Calculated properties

Within DFT (r2SCAN), an In atom (neighbours O at 2.01, 2.12, 2.17, 2.40 and 2.51 Å; nearest metal Zn at 3.13 Å; 2.28 Å from the defect) at an O vacancy (charge +2; the missing O was bonded to 1 In and 2 Zn; nearest metals In at 2.3 Å, Zn at 2.6 Å, Zn at 2.9 Å, Zn at 2.9 Å and Zn at 3.1 Å) in amorphous In-Ga-Zn oxide (In:Ga:Zn = 1:3:6) (remark: such values missed their lab check, which had only other elements; a learned potential made the glass; the sign means little, as η is near 1) is found to have an indium-115 quadrupolar coupling C_Q of 284 MHz and a η<sub>Q</sub> of 0.91. An In atom (bonded to 5 O at 2.02 to 2.40 Å) in low-density amorphous InGaZnO<sub>4</sub> (4.75 g/cm³) (defect-free, melt-quenched sample 7) was studied in HSE06 on r2SCAN geometries (remark: such values missed their lab check, which had only other elements; a learned potential made the glass), where its indium-115 quadrupolar coupling C_Q equals 228 MHz. An In atom (bonded to 6 O; to 5 O without the defect; 3.31 Å from the defect) at an O vacancy holding one H (charge +1; as H on metal; the missing O was bonded to 3 In; nearest metals In at 1.6 Å, In at 2.2 Å, In at 2.4 Å, In at 3.1 Å and In at 3.8 Å) in am-In<sub>2</sub>O<sub>3</sub> was studied in DFT (r2SCAN) (remark: such values missed their lab check, which had only other elements; a learned potential made the glass; includes a lasting rearrangement of the glass), where its indium-115 quadrupolar coupling C_Q equals 149 MHz and its η<sub>Q</sub> equals 0.67. Within HSE06 on r2SCAN geometries, an In atom (bonded to 6 O; 3.92 Å from the defect) at interstitial H (charge -1; as a hydroxyl; nearest metals Zn at 2.2 Å, Zn at 2.4 Å, Zn at 2.4 Å, Zn at 2.4 Å and Zn at 2.4 Å) in amorphous In-Zn mixed oxide with a molar In-to-Zn ratio of 1:3 (remark: such values missed their lab check, which had only other elements; a learned potential made the glass; it may ionize in a larger cell; metals trap two of the electrons, and in HSE06 such forms are almost never as stable as charge +1) is found to have an indium-115 quadrupolar coupling C_Q of 150 MHz. Within LAK on r2SCAN geometries, an In atom (bonded to 5 O; to 6 O without the defect; 2.69 Å from the defect) at an O vacancy holding two H (charge +2; as one H on metal and a hydroxyl; the missing O was bonded to 2 In and 2 Ga; nearest metals Ga at 2.0 Å, In at 2.2 Å, Ga at 2.2 Å, In at 2.7 Å and Ga at 3.4 Å) in amorphous In-Ga mixed oxide with a molar In-to-Ga ratio of 3:1 (remark: such values missed their lab check, which had only other elements; a learned potential made the glass; the sign means little, as η is near 1) is found to have an indium-115 quadrupolar coupling C_Q of 254 MHz. An In atom (bonded to 5 O and 1 H; to 6 O without the defect; 1.98 Å from the defect) at an O vacancy holding one H (charge +1; as H on metal; the missing O was bonded to 4 In; nearest metals In at 2.1 Å, In at 2.1 Å, In at 2.4 Å, In at 2.5 Å and In at 3.6 Å) in amorphous In-Zn mixed oxide with a molar In-to-Zn ratio of 1:1 was studied in LAK on r2SCAN geometries (remark: such values missed their lab check, which had only other elements; a learned potential made the glass), where its indium-115 quadrupolar coupling C_Q equals 85 MHz. An In atom (bonded to 6 O; to 5 O without the defect; 3.78 Å from the defect) at an O vacancy holding one H (charge -1; as H on metal; the missing O was bonded to 3 In; nearest metals In at 1.9 Å, In at 2.2 Å, In at 2.4 Å, In at 2.5 Å and Ga at 3.6 Å) in amorphous InGaZnO_x (In/Ga/Zn molar ratio 5/1/6) was studied in HSE06 on r2SCAN geometries (remark: such values missed their lab check, which had only other elements; a learned potential made the glass; it may ionize in a larger cell; metals trap two of the electrons, and in HSE06 such forms are almost never as stable as charge +1; includes a lasting rearrangement of the glass), where its indium-115 quadrupolar coupling C_Q equals -134 MHz. An In atom (bonded to 5 O; to 6 O without the defect; 2.22 Å from the defect) at an O vacancy (charge 0; the missing O was bonded to 2 In, 1 Ga and 1 Zn; nearest metals In at 1.9 Å, In at 2.2 Å, Ga at 2.4 Å, Zn at 3.0 Å and Zn at 3.4 Å) in amorphous InGaZnO_x (In/Ga/Zn molar ratio 2/1/3) was studied in HSE06 on r2SCAN geometries (remark: such values missed their lab check, which had only other elements; a learned potential made the glass; includes a lasting rearrangement of the glass), where its indium-115 quadrupolar coupling C_Q equals 249 MHz. Within HSE06 on r2SCAN geometries, an In atom (bonded to 6 O at 2.03 to 2.50 Å) in amorphous In-Ga-Zn oxide (In:Ga:Zn = 5:1:3) (defect-free, quenched sample 2) (remark: such values missed their lab check, which had only other elements; a learned potential made the glass) is found to have an indium-115 quadrupolar coupling C_Q of -354 MHz. An In atom (bonded to 5 O; 3.26 Å from the defect) at interstitial H (charge -1; as a hydroxyl; nearest metals Ga at 2.4 Å, In at 2.4 Å, Zn at 2.5 Å, Zn at 2.7 Å and In at 3.1 Å) in amorphous InGaZnO_x (In/Ga/Zn molar ratio 2/2/1) was studied in DFT (r2SCAN) (remark: such values missed their lab check, which had only other elements; a learned potential made the glass; metals trap two of the electrons, and in HSE06 such forms are almost never as stable as charge +1; includes a lasting rearrangement of the glass), where its indium-115 quadrupolar coupling C_Q equals -295 MHz and its η<sub>Q</sub> equals 0.88. An In atom (bonded to 5 O; 2.63 Å from the defect) at interstitial H (charge +1; as a hydroxyl; nearest metals In at 2.6 Å, In at 2.6 Å, In at 2.7 Å, Ga at 2.8 Å and In at 3.0 Å) in amorphous InGaZnO_x (In/Ga/Zn molar ratio 4/2/3) was studied in LAK on r2SCAN geometries (remark: such values missed their lab check, which had only other elements; a learned potential made the glass; the sign means little, as η is near 1), where its indium-115 quadrupolar coupling C_Q equals 230 MHz. Within HSE06 on r2SCAN geometries, an In atom (bonded to 5 O at 2.06 to 2.41 Å) in amorphous InGaZnO_x (In/Ga/Zn molar ratio 10/1/1) (defect-free, melt-quenched sample 2) (remark: such values missed their lab check, which had only other elements; a learned potential made the glass) is found to have an indium-115 quadrupolar coupling C_Q of 180 MHz. An In atom (bonded to 6 O; to 5 O without the defect; 2.95 Å from the defect) at interstitial H (charge +1; as a hydroxyl; nearest metals Zn at 2.4 Å, In at 2.5 Å, Ga at 2.6 Å, Ga at 2.9 Å and In at 2.9 Å) in amorphous InGaZnO_x (In/Ga/Zn molar ratio 3/1/2) was studied in DFT (r2SCAN) (remark: such values missed their lab check, which had only other elements; a learned potential made the glass; includes a lasting rearrangement of the glass), where its indium-115 quadrupolar coupling C_Q equals -343 MHz and its η<sub>Q</sub> equals 0.21. An In atom (bonded to 6 O; 3.15 Å from the defect) at interstitial H (charge -1; as a hydroxyl; nearest metals Ga at 2.4 Å, In at 2.6 Å, Ga at 2.9 Å, Ga at 3.0 Å and Ga at 3.1 Å) in amorphous In-Ga mixed oxide with a molar In-to-Ga ratio of 1:1 was studied in DFT (r2SCAN) (remark: such values missed their lab check, which had only other elements; a learned potential made the glass; metals trap two of the electrons, and in HSE06 such forms are almost never as stable as charge +1; includes a lasting rearrangement of the glass; the sign means little, as η is near 1), where its indium-115 quadrupolar coupling C_Q equals -122 MHz and its η<sub>Q</sub> equals 0.96. Within HSE06 on r2SCAN geometries, an In atom (with a share of the trapped electrons; neighbours O at 2.10, 2.22, 2.28 and 2.31 Å; nearest metal Ga at 2.90 Å; 1.8 Å from the defect) at an O vacancy (charge 0; the missing O was bonded to 3 In and 1 Ga; nearest metals Ga at 1.5 Å, In at 1.8 Å, In at 2.3 Å, In at 2.8 Å and In at 3.8 Å) in amorphous In-Ga-Zn oxide (In:Ga:Zn = 4:1:1) (remark: such values missed their lab check, which had only other elements; a learned potential made the glass) is found to have an indium-115 quadrupolar coupling C_Q of -309 MHz and a η<sub>Q</sub> of 0.57. Within HSE06 on r2SCAN geometries, an In atom (bonded to 5 O; 3.71 Å from the defect) at an O vacancy holding one H (charge +1; as H on metal; the missing O was bonded to 2 In and 2 Zn; nearest metals Zn at 2.0 Å, Zn at 2.1 Å, In at 2.1 Å, In at 2.4 Å and Zn at 3.4 Å) in amorphous In-Zn mixed oxide with a molar In-to-Zn ratio of 1:2 (remark: such values missed their lab check, which had only other elements; a learned potential made the glass) is found to have an indium-115 quadrupolar coupling C_Q of 106 MHz. Within LAK on r2SCAN geometries, an In atom (bonded to 5 O at 2.08 to 2.19 Å) (the higher in coupling of 2 such) in amorphous InGaZnO_x (In/Ga/Zn molar ratio 2/1/1) (defect-free, melt-quenched sample 1) (remark: such values missed their lab check, which had only other elements; a learned potential made the glass) is found to have an indium-115 quadrupolar coupling C_Q of -138 MHz. Within HSE06 on r2SCAN geometries, an In atom (neighbours O at 2.07, 2.07, 2.12, 2.16 and 2.23 Å; nearest metal In at 3.07 Å; 2.5 Å from the defect) at an O vacancy (charge +2; the missing O was bonded to 2 In, 1 Ga and 1 Zn; nearest metals Zn at 2.1 Å, In at 2.5 Å, In at 2.5 Å, Ga at 2.7 Å and In at 3.5 Å) in amorphous In-Ga-Zn oxide (In:Ga:Zn = 3:1:1) (remark: such values missed their lab check, which had only other elements; a learned potential made the glass; includes a lasting rearrangement of the glass) is found to have an indium-115 quadrupolar coupling C_Q of 259 MHz and a η<sub>Q</sub> of 0.18. An In atom (bonded to 5 O; 3.47 Å from the defect) at an O vacancy holding one H (charge -1; as H on metal; the missing O was bonded to 2 In and 1 Ga; nearest metals Ga at 1.8 Å, In at 2.2 Å, In at 2.2 Å, Ga at 3.4 Å and In at 3.5 Å) in amorphous In-Ga-Zn oxide (In:Ga:Zn = 2:3:1) was studied in DFT (r2SCAN) (remark: such values missed their lab check, which had only other elements; a learned potential made the glass; it may ionize in a larger cell; metals trap two of the electrons, and in HSE06 such forms are almost never as stable as charge +1; includes a lasting rearrangement of the glass), where its indium-115 quadrupolar coupling C_Q equals -260 MHz and its η<sub>Q</sub> equals 0.06.